{"compound": "Cu4 Pt1", "system": "thin (001)-oriented layer, with a thickness of about 7 Å", "method": "HSE06", "theoretical band gap [eV]": 0.00}
{"compound": "As1 In5 P1 Sb3", "space_group": "Imm2", "system": "(010) slab, film 4.5 angstroms in thickness", "method": "optPBE-vdW", "theoretical band gap [eV]": 0.73}
{"compound": "Ti2Se3", "space_group": "R-3c", "system": "(10-11) surface, 5.2 Å film", "method": "HSE06", "theoretical band gap [eV]": 0.74}
{"compound": "S4 Sn1 Ti1", "space_group": "P2₁/c", "system": "(001) slab, film 6.1 angstroms in thickness", "method": "r²SCAN+SOC", "remark": "doubtful: the cells may differ in a second way, such as a distortion that only some of them made, so their differences needn't come from the stated change", "theoretical band gap [eV]": 1.23}
{"compound": "Y2ZrN3", "space_group": "P-3m1", "system": "(10-10) surface, 5.8 Å film", "method": "HSE06", "theoretical band gap [eV]": 0.00}
{"compound": "Ba2 Cu1 F2 O2", "space_group": "I4/mmm", "method": "HSE06", "theoretical band gap [eV]": 0.00}
{"compound": "YTi2Co2", "space_group": "I4/mmm", "system": "(100) surface, 16.4 Å film", "method": "HSE06", "theoretical band gap [eV]": 0.00}
{"compound": "Al3 Co1 Ir1 Ni1", "space_group": "Amm2", "system": "(010) slab, film 8.2 angstroms in thickness", "method": "HSE06", "theoretical band gap [eV]": 0.00}
{"compound": "Au1 Ga1 Sc1", "space_group": "P6₃/mmc", "system": "(11-20) slab, film 4.4 angstroms in thickness", "method": "LDA", "theoretical band gap [eV]": 0.00}
{"compound": "Hf2 N1 Ti1", "space_group": "Immm", "system": "(010) slab, film 4.1 angstroms in thickness", "method": "HSE06", "theoretical band gap [eV]": 0.00}
{"compound": "IrSbTe", "space_group": "P213", "system": "(001) surface, 6.4 Å film", "method": "N12-SX", "theoretical band gap [eV]": 0.78}
{"compound": "Ti2Nb3N5", "space_group": "I4/mmm", "system": "(110) surface, 4.3 Å film", "method": "r²SCAN", "theoretical band gap [eV]": 0.00}
{"compound": "Co5 Ga1 Mn6", "space_group": "Cmmm", "method": "PBEsol", "theoretical band gap [eV]": 0.00}
{"compound": "Ba2 Nb3 O12 Pb2 Ta1", "space_group": "I4mm", "method": "PBEsol+DMFT", "theoretical band gap [eV]": 0.00}
{"compound": "Ge4 Ir1", "space_group": "Ccce", "method": "HSE06", "theoretical band gap [eV]": 0.00}
{"compound": "CsZnBr3", "space_group": "C2/m", "method": "mTASK", "theoretical band gap [eV]": 6.51}